First-principles data

| Formula | Symmetry | Case | Theory | Remark | Result |
|---|---|---|---|---|---|
| tetragonal Mn1 P1 Pt5 | P4/mmm, #123 | - | PBEsol | doubtful | MAE per atom (> 0 for easy axis) -0.268 meV/atom; magneto-crystalline anisotropy energy (MAE) per volume (positive values favour an easy axis) -2.899 MJ/m³ |
| tetragonal Co1 Os1 V2 | P4/mmm, #123 | - | LDA | doubtful | MAE per atom (> 0 for easy axis) 0.008 meV/atom; magneto-crystalline anisotropy energy (MAE) per volume (positive values favour an easy axis) 0.104 MJ/m³ |
| trigonal Mn1 Se1 Te1 | P3m1, #156 | ultrathin sheet, number of layers: 3 | rVV10 | doubtful | MAE per atom (> 0 for easy axis) 0.353 meV/atom |
| FeIrMnAl | F-43m | - | LDA | doubtful | MAE per atom (> 0 for easy axis) 0.000 meV/atom; magneto-crystalline anisotropy energy (MAE) per volume (positive values favour an easy axis) 0.000 MJ/m³; local orbital moment on the most magnetic species -0.043 μB |
| MnFeAu4Zn2 | P4/mmm | - | PBEsol | doubtful | MAE per atom (> 0 for easy axis) 0.008 meV/atom; magneto-crystalline anisotropy energy (MAE) per volume (positive values favour an easy axis) 0.084 MJ/m³ |
| L10 NiPt | - | - | PBEsol | doubtful | MAE per atom (> 0 for easy axis) 0.544 meV/atom; magneto-crystalline anisotropy energy (MAE) per volume (positive values favour an easy axis) 6.791 MJ/m³ |
| cubic Co1 Os3 V4 | Im-3m, #229 | - | LDA | - | MAE per atom (> 0 for easy axis) 0.000 meV/atom; magneto-crystalline anisotropy energy (MAE) per volume (positive values favour an easy axis) 0.000 MJ/m³; local orbital moment on the most magnetic species 0.059 μB; mixing energy relative to VCo and VOs in the Pm-3m structure -11.56 meV/atom; VRH Poisson's ratio 0.344; polycrystalline longitudinal sound velocity 5.734 km/s |
| Pt2Ni | I4/mmm | (001) surface, 5.5 Å film | rVV10 | doubtful | MAE per atom (> 0 for easy axis) -0.992 meV/atom; E_MCA/A of the film (> 0 for easy axis) -6.136 mJ/m² |
| Mn3CoNi4Al8 | I4/mmm | - | rVV10 | - | MAE per atom (> 0 for easy axis) 0.051 meV/atom; magneto-crystalline anisotropy energy (MAE) per volume (positive values favour an easy axis) 0.659 MJ/m³; local orbital moment on the most magnetic species 0.028 μB; mixing energy relative to MnNiAl2 and CoNiAl2 in the P4/mmm structure 15.41 meV/atom; VRH Poisson's ratio 0.298; polycrystalline longitudinal sound velocity 6.574 km/s |
| cubic Cr3 Mn1 Pt12 | Im-3m, #229 | - | LDA | - | MAE per atom (> 0 for easy axis) 0.000 meV/atom; magneto-crystalline anisotropy energy (MAE) per volume (positive values favour an easy axis) 0.000 MJ/m³; local orbital moment on the most magnetic species 0.071 μB; mixing energy relative to MnPt3 and CrPt3 in the Pm-3m structure 3.624 meV/atom; VRH Poisson's ratio 0.323; polycrystalline longitudinal sound velocity 4.803 km/s |
| cubic Br6 Mn1 Tl2 | Fm-3m, #225 | - | PBEsol | - | MAE per atom (> 0 for easy axis) 0.000 meV/atom; magneto-crystalline anisotropy energy (MAE) per volume (positive values favour an easy axis) 0.000 MJ/m³; local orbital moment on the most magnetic species 0.055 μB; VRH Poisson's ratio 0.317; polycrystalline longitudinal sound velocity 2.296 km/s; isotropic aggregate VS 1.189 km/s |
| orthorhombic C2 Co3 Fe1 Mn2 Sc2 | Fmmm, #69 | - | PBEsol | doubtful | MAE per atom (> 0 for easy axis) -0.121 meV/atom; magneto-crystalline anisotropy energy (MAE) per volume (positive values favour an easy axis) -1.762 MJ/m³ |
| tetragonal B2 Fe1 Nb2 | P4/mbm, #127 | - | PBEsol | doubtful | MAE per atom (> 0 for easy axis) 0.036 meV/atom; magneto-crystalline anisotropy energy (MAE) per volume (positive values favour an easy axis) 0.514 MJ/m³ |